1. gas-phase dissociative ionization e⁻ + SiMe2(tBu) → SiMe(tBu) + CH3⁺ + 2 e⁻: CCSD(T)//ωB97X-D3(BJ) (remark: not checked against measurements) thermochemical threshold energy at 0 K 12.51 eV
2. *SiClN(C(CH$_3$)(NCH$_3$))(CH$_3$) → *Me-amd + *SiCl on NiSi$_2$(111) (Si-term.), Me-amd: N,N'-dimethylacetamidinate: rev-vdW-DF2 N-Si distance in the transition state (breaking bond) 2.72 Å, magnitude of the transition state's imaginary frequency (rigid slab) 106 cm-1, net Bader charge on the adsorbate in the transition state -0.68 e, zero-point correction to the forward barrier -0.05 eV
3. clean Mo(110), C atom (bonded to 3 H and C; one of 3 alike) of intact adsorbed AlEt3, θ = 0.89 nm⁻²: r2SCAN ΔSCF on r2SCAN+rVV10 geometries (remark: its lab check passed, but had no case like this; at best metastable, as a reacted form is lower) core-level C 1s binding energy (from the Fermi level, calibrated to one measured line) 284.61 eV
4. gas-phase reaction TaCl4 → TaCl3 + Cl: a collision-limit estimate on CCSD(T)//PBE0-D3(BJ) (remark: not checked against measurements; a ground state's spin is unsure) log10 of an upper bound on the high-pressure rate constant in s⁻¹ (200 °C) -28.8, log10 of an upper bound on the high-pressure rate constant in s⁻¹ (300 °C) -21.0, log10 of an upper bound on the high-pressure rate constant in s⁻¹ (400 °C) -15.4
5. Ag self-diffusion in bulk fcc Ag: RPBE (remark: the same calculation in r2SCAN missed its lab check) activation energy including any defect formation 1.18 eV
6. quartz (O$_2$Si) in #154, defect pair of substitutional nitrogen on the oxygen site and substitutional phosphorus on the silicon site, minimum-energy configuration at every charge state: DD-r2SCAN (remark: not checked against measurements) relaxation volume (charge +1, Fermi level at the valence band top) -8.9 Å³, relaxation volume (charge +1, Fermi level at the conduction band bottom) 11.8 Å³
7. Ni in place of one Cu atom 2.5 Å below the Cu(110) surface: BEEF-vdW on rescaled rev-vdW-DF2 geometries (remark: the same calculation in rev-vdW-DF2 missed its lab check on pure metals) substitution energy (Ni taken from ferromagnetic solid Ni, Cu returned to solid Cu) 0.03 eV, segregation energy (from the like site 3.7 Å deep, negative if this site is favored) 0.07 eV
8. gas-phase reaction Al(dmap)I2 → Al(CH3N(CH2)CH2CH(CH3)O)I + HI, dmap: 1-dimethylamino-2-propoxide: ωB97M-V//PBE0-D3(BJ) (remark: this method missed its lab check on main-group barriers; the saddle lies below the separated products; a bond opens before this saddle, over an unknown barrier) activation enthalpy at 298 K (one step) 275.1 kJ/mol
9. bare W(110), reaction MoCl5 → MoCl4* + Cl* at a full inhibitor layer of butanethiol (bound by BuSH → C4H9* + S* + ½ H2; 2.7 per nm²), less one molecule per cell,, 1.48 nm² cell, gas at 10 Pa: transition-state theory on rev-vdW-DF2//r2SCAN+rVV10 (remark: not checked against measurements; an unconfirmed saddle; the product can fall back, so it assumes a further step that takes 1 s; with estimated vibrations) log10 of the net rate per site in s⁻¹, ignoring competing reactions (250 °C) 1.3, log10 of the net rate per site in s⁻¹, ignoring competing reactions (400 °C) 1.2, log10 of the net rate per site in s⁻¹, ignoring competing reactions (550 °C) 1.2
10. O-Ru(PhEt)(Et-chd·H)* on a-TiO$_2$ (4.1 OH per nm²), formed by reaction of Ru(PhEt)(Et-chd) with O-H*, reaction Ru(PhEt)(Et-chd·H)* + H2 → Ru(Et-chd·H)(H2)* + PhEt (with the co-reactant's H-H bond parted), 1.46 nm² surface unit cell, gas-phase pressure of 10 Pa: transition-state theory on r2SCAN+rVV10 (remark: not checked against measurements; a lower path may exist; from a constrained structure, not a true saddle; one patch of a glass that a learned potential made; the precursor's own reaction is doubtful; with estimated vibrations) log10 of the net rate per site in s⁻¹, ignoring competing reactions (150 °C) -2.6, log10 of the net rate per site in s⁻¹, ignoring competing reactions (250 °C) -0.7, log10 of the net rate per site in s⁻¹, ignoring competing reactions (350 °C) 0.2, log10 of the net rate per site in s⁻¹, ignoring competing reactions (450 °C) 0.8
11. Mo interstitial in hydrogenated amorphous silicon nitride (a-SiN:H, 20 at.% H), defect charge +3, E$_F$ at mid-gap, mean over cells (lowest-energy site in each): DD-PBE0 on r2SCAN geometries (remark: not checked against measurements; the glass is a bond-switching model; the guest binds to a flaw of the glass in some cells) solution energy (against a free Mo atom) -0.23 eV
12. C36 NbZn2 in P63/mmc, r2SCAN structure: DFT (r2SCAN) mean Fermi velocity 3.93 ×10⁵ m/s
13. HfO$_2$ in the orthorhombic Pbcn structure with 3.12% Y and 3.12% Nb substitution on the cation sublattice, 0 GPa, Hf$_{30}$YNbO$_{64}$ quasirandom supercell, single configuration: r2SCAN+rVV10 mean Bader charge of Y 2.27 e, mean Bader charge of Hf 2.74 e, mean Bader charge of Nb 2.91 e, mean Bader charge of O -1.36 e
14. Co_Ta in Ta(110) (site depth 2.2 Å): RPBE on rescaled rev-vdW-DF2 geometries (remark: the same calculation in rev-vdW-DF2 missed its lab check on pure metals; its moment differs between functionals, so its structure may too) substitution energy (Co taken from ferromagnetic solid Co, Ta returned to solid Ta) 0.24 eV
15. a-InGaZnO (In:Ga:Zn = 1:1:2), Zn atom (bonded to 5 O at 1.92 to 2.23 Å), quenched structure 2, no defects: HSE06 on r2SCAN geometries (remark: such values missed their lab check; a learned potential made the glass) quadrupole coupling C_Q of ⁶⁷Zn -18.7 MHz
16. OH-terminated α-Al$_2$O$_3$(0001) with 15.3 bridging OH nm⁻², band of the bend of OH bonded to two Al (mixed with the bend of OH bonded to two Al and Hf; the 2nd highest in wavenumber of 3 such; one mode per cell) at the reacting site after the step O-H* + Hf(OMe)4 → O-Hf(OMe)3* + MeOH, cell area 1.4 nm²: r2SCAN+rVV10 (remark: not checked against measurements; the product may have lower forms) infrared intensity (per cell, field normal to the surface) 0.1 km/mol
17. the gas-phase dissociation SF4 → SF3 + F: CCSD(T)//ωB97X-D3(BJ) (remark: not checked against measurements) bond dissociation energy at 0 K 4.07 eV
18. amorphous HfO$_2$ with 6.7 OH groups/nm², C atom (bonded to H and 2 C; one of 4 alike) of intact adsorbed benzotriazole, θ = 0.84 nm⁻²: r2SCAN ΔSCF on r2SCAN+rVV10 geometries (remark: not checked against measurements; one small patch, and a learned potential made the glass) core-level C 1s binding-energy shift (relative to C bonded to H and 2 C in gaseous benzotriazole, 1.38 and 1.40 Å from its heavy neighbours) -0.73 eV, initial-state part of the C 1s shift (relative to C bonded to H and 2 C in gaseous benzotriazole, 1.38 and 1.40 Å from its heavy neighbours) 0.46 eV, final-state (screening) part of the C 1s shift (relative to C bonded to H and 2 C in gaseous benzotriazole, 1.38 and 1.40 Å from its heavy neighbours) -1.19 eV
19. TiSi2 in Fddd, jump of one host Ti atom into a neighboring Ti vacancy, 3.19 Å jump with fractional vector 0.25, 0.25, -0.25, with a the shortest axis and c the longest: r2SCAN + a wind-force scattering model (remark: this method missed its lab check; its sign is often wrong in transition metals) electron-wind coefficient K, the wind's effective charge times the resistivity (negative if pushed along the electron flow) (current along the jump) -396 μΩ cm, electron-wind coefficient K, the wind's effective charge times the resistivity (negative if pushed along the electron flow) (current along b) -441 μΩ cm, electron-wind coefficient K, the wind's effective charge times the resistivity (negative if pushed along the electron flow) (current along c) -446 μΩ cm
20. isolated Rh⁰–Te⁰ atom pair, most stable electronic state found, E = 0 for the dissociated atoms: scalar-relativistic MP2 (remark: not checked against measurements) interaction energy (1.8 Å apart) 2.413 eV, interaction energy (2 Å apart) -1.749 eV, interaction energy (2.2 Å apart) -3.091 eV
21. amorphous Si2N2O, one triplet O2 molecule, at one cell's bottleneck, in a ring of 5 Si, 4 N and 1 O atoms, centred 1.9 Å from the nearest atom of the undisturbed glass, closest contact O to O 2.20 Å: r2SCAN+rVV10 (remark: not checked against measurements; a learned potential made the glass; the search can miss sites where the gas takes an electron or reacts; for the intact gas, which may also react with the glass; the gas is partly an ion, which semilocal DFT favours) barrier to permeation (highest point of the easiest path through the glass, relative to the free gas) 3.64 eV, barrier to diffusion (highest point of the easiest path through the glass, relative to the lowest site) 3.66 eV, zero-point correction to the barrier to permeation 0.05 eV
22. a-InGaZnO (In:Ga:Zn = 4:2:3) with one O atom replaced by F, per-site values, averaged: HISS (remark: a learned potential made the glass; not checked against measurements; some of its traps are shallow in r2SCAN, and may ionise in a larger cell) transition level below conduction band (+1/-1) -0.50 eV
23. isolated V⁰–Ru⁰ atom pair, most stable electronic state found, E = 0 for the dissociated atoms: scalar-relativistic MP2 (remark: not checked against measurements) interaction energy (0.3 Å apart) 6842.5 eV, interaction energy (0.35 Å apart) 4570.3 eV, interaction energy (0.4 Å apart) 3185.9 eV, interaction energy (0.45 Å apart) 2288.9 eV, interaction energy (0.5 Å apart) 1680.7 eV, interaction energy (0.6 Å apart) 953.6 eV
24. bare Ru(0001), Cl atom (bonded to 3 Ru of the surface; one of 2 alike) of reacted GaCl3 (split into ClGa (on Ru) and 2 × Cl (on Ru)), coverage 0.99 per nm²: r2SCAN on r2SCAN+rVV10 geometries (remark: other products may be lower) Bader charge of Cl (ground state) -0.46 e, Bader charge of Cl (with the core hole, counting its charge) -0.02 e, adsorbate's gain of Bader electrons with the core hole (which overstates the charge transfer) 0.61